DFT results

## ZrV3P2 [I4mm, No. 107]
HSE06 results
calculated bandgap: 0.00 eV

## GaAs [P42/mnm], +1.2% biaxial strain in the (001) plane
GW (G₀W₀@HSE06) results
calculated bandgap: 1.37 eV
observed: unstrained GaAs (phase not stated): band gap 1.42 eV (crystalline material)

## Ru2Cu2Co [Immm, No. 71], using the Ru2Rh2Co cell parameters
PBEsol results
calculated bandgap: 0.00 eV

## InGa2AlSb4 [P-42m], +1% biaxial strain in the (001) plane
GW (G₀W₀@r2SCAN) results
calculated bandgap: 0.69 eV

## Zr2CuAl2 [P4/mbm, No. 127], using the Zr2AuAl2 cell parameters
PBEsol results
calculated bandgap: 0.00 eV

## GeSi3 [P-4m2, No. 115], -1.5% (001) biaxial strain
sX-LDA results
calculated bandgap: 0.47 eV

## NiAs-type AlAs [P63/mmc], -1.2% biaxial strain in the (0001) plane
HSE06 results
calculated bandgap: 0.00 eV
observed: unstrained AlAs (zinc blende, F-43m): band gap 2.15 eV (300 K, indirect)

## B2NP [I-42d, No. 122]
HSE06 results
calculated bandgap: 3.43 eV

## Ag2AsS3 [Imm2, No. 44], -1.5% (100) biaxial strain
HSE06 results
remark: doubtful: it relaxed to a cell whose proportions differ from the given one's by over 8%
calculated bandgap: 0.00 eV

## Pd3InC [Pm-3m, No. 221]
WC results
calculated bandgap: 0.00 eV

## In4Al2AsP5 [P3m1, No. 156]
HSE12s results
calculated bandgap: 1.53 eV

## K2Mg2AsBi [P4mm]
MN15 results
calculated bandgap: 2.03 eV

## LaAg2Al3 [P6/mmm, No. 191], using the LaPd2Al3 cell parameters
HSE06 results
calculated bandgap: 0.00 eV

## La6As2SbBi3 [C2/m], at 1.5 GPa
PBEsol results
calculated bandgap: 0.00 eV

## CdPbAs2 [P-4m2, No. 115], using the CdSnAs2 cell parameters
HSE06 results
calculated bandgap: 0.00 eV

## CsKAuSb [P21/m], at 2 GPa
RS-DDH results
calculated bandgap: 1.47 eV

## Ti2NbAl5 [Pmmm, No. 47]
MS-PBEl results
calculated bandgap: 0.00 eV

## TiSi2C3 [P3m1], at 20 GPa
r2SCAN0 results
calculated bandgap: 2.89 eV

## Al2Ge4O11 [P-1, No. 2], using the Al2Si4O11 cell parameters
HSE06+D3(BJ) results
calculated bandgap: 4.28 eV

## HfAuIn [F-43m, No. 216], ε_biax = +2% in the (001) plane, all other strains zero
MS2 results
calculated bandgap: 0.28 eV

## Ca4TeSe3 [R-3m, No. 166]
RS-DDH+SOC results
calculated bandgap: 2.37 eV

## BSi2P [I-42d, No. 122]
HSE06 results
calculated bandgap: 0.94 eV

## Ti6GaSn2 [P-62m]
PBEsol results
calculated bandgap: 0.00 eV

## chalcopyrite zinc germanium diphosphide [I-42d, No. 122], -0.5% (110) biaxial strain
HSE06 results
calculated bandgap: 1.92 eV
observed: unstrained ZnGeP2 (I-42d): band gap 2.2 eV